Simulation summary

## S2 Te1 Zn3 (space group No. 156)
LDA results
stiffness matrix element C33: 135.9 GPa
stiffness matrix element C44: 26.63 GPa
Poisson's ratio from the Hill-averaged bulk and shear moduli: 0.305
v_L (polycrystal): 4.745 km/s
aggregate shear-wave velocity V_S: 2.514 km/s
Debye temperature from elastic wave velocities: 301.7 K

## Ge1 O4 Zn3 (space group No. 8)
PBE+D3 results
volume: 13.1 A^3/atom

## Ge3 Se5 Sn2 (space group No. 12)
MACE-MPA-0 (machine-learned potential) results
volume: 24.6 A^3/atom

## B1 Ga7 P8 (space group No. 6)
GFN1-xTB (tight binding) results
arithmetic mean of the Voigt and Reuss shear moduli: 41.69 GPa
VRH-averaged elastic modulus E: 105.5 GPa
Poisson's ratio from the Hill-averaged bulk and shear moduli: 0.266
H_V (empirical estimate): 6.295 GPa
v_L (polycrystal): 5.959 km/s
aggregate shear-wave velocity V_S: 3.365 km/s

## GeSi7 (space group P-43m)
SCAN results
volume: 20.4 A^3/atom

## CSi9 (space group Cm), -3.6% uniaxial strain along [001], other dimensions held
r2SCAN results
E_strain: 18.33 meV atom⁻¹
uniaxial stress σ (positive in tension): -9.318 GPa

## Ge3 Li1 P3 (space group No. 26)
LDA results
formation energy: -0.19 eV atom⁻¹

## B2 C1 Nb3 (space group No. 38)
PET-OMAD-S (machine-learned potential) results
minimum optical phonon frequency ω_min at the Γ point (imaginary modes negative): 91.57 cm^-1

## RhAl3Cu2 (space group P4mm), at 1.5 GPa
PBE results
a-axis length: 2.831 angstrom
cell parameter along the c axis: 10.63 angstrom
density: 6.061 g/cc
mean NN distance: 2.575 angstrom
average nearest-neighbor distance at the 12-coordinate Rh site: 2.658 angstrom

## monoclinic Ga₂Se₃
LDA results
theoretical E_g: 0.96 eV
lab value: band gap = 1.96 eV (β, 300 K, indirect, electroabsorption)

## 21R-SiC (space group R3m), +1.6% biaxial strain in the (10-10) plane, other dimensions held
WC results
hole conductivity effective mass (directional harmonic mean): 0.657 m_0
lab value: unstrained SiC (alpha, wurtzite, P63mc): hole mass = 1 m_e (300 K)

## ScGa2AlN4 (space group Cm)
MACE-MPA-0 (machine-learned potential) results
formation energy: -0.76 eV atom⁻¹